DFT results

At the r2SCAN level, aluminum arsenate [I-4, tetragonal] shows an elastic stiffness constant C11 of 59.0 GPa, an elastic stiffness constant C12 of -14.0 GPa, an elastic stiffness constant C13 of 17.8 GPa, an elastic stiffness constant C33 of 52.4 GPa, an elastic stiffness constant C44 of 16.2 GPa and an elastic stiffness constant C66 of 19.0 GPa.
At the r2SCAN level, beta-lithium gallate shows an elastic stiffness constant C11 of 181 GPa, an elastic stiffness constant C12 of 73.1 GPa, an elastic stiffness constant C13 of 56.5 GPa, an elastic stiffness constant C22 of 148 GPa, an elastic stiffness constant C23 of 55.4 GPa and an elastic stiffness constant C33 of 163 GPa.
According to r2SCAN, GaAlO3 [R32] has an elastic stiffness constant C11 of 452 GPa, an elastic stiffness constant C12 of 180 GPa, an elastic stiffness constant C13 of 132 GPa, an elastic stiffness constant C33 of 434 GPa, an elastic stiffness constant C44 of 113 GPa and an elastic stiffness constant C14 of 21.6 GPa.
According to r2SCAN+rVV10 and r2SCAN, GeP2Se6 [R3] has an elastic stiffness constant C15 of 2.1 GPa.
According to r2SCAN, ZrAuIn [F-43m, cubic] has an elastic stiffness constant C11 of 179 GPa, an elastic stiffness constant C12 of 89.1 GPa and an elastic stiffness constant C44 of 64.7 GPa.
At the r2SCAN+rVV10 and r2SCAN level, HgBeTe2 [Pmc21, orthorhombic] shows an elastic stiffness constant C11 of 78.2 GPa, an elastic stiffness constant C12 of 36.8 GPa, an elastic stiffness constant C13 of 26.0 GPa, an elastic stiffness constant C22 of 87.3 GPa, an elastic stiffness constant C23 of 31.5 GPa and an elastic stiffness constant C33 of 106 GPa.
At the r2SCAN level, Ag2Ga2TeS3 [C2] shows an elastic stiffness constant C44 of 22.8 GPa, an elastic stiffness constant C55 of 17.1 GPa, an elastic stiffness constant C66 of 25.3 GPa, an elastic stiffness constant C15 of -9.6 GPa, an elastic stiffness constant C25 of 0.6 GPa and an elastic stiffness constant C35 of 4.7 GPa.
At the r2SCAN level, Cu3VTe2Se2 [Cmm2, orthorhombic] shows an elastic stiffness constant C44 of 20.4 GPa, an elastic stiffness constant C55 of 19.4 GPa and an elastic stiffness constant C66 of 24.1 GPa.